PBE predicts that InGa3Al2As6 (space group C2) (sheared by +5.4% between the [001] and [010] axes) has an effective mass of electrons of 0.04 mₑ. PBE gives WO3 (space group Pm-3m) ([110] axis strained uniaxially by -1%) (remark: without LO-TO splitting) an ω_max(Γ) of 584 cm-1.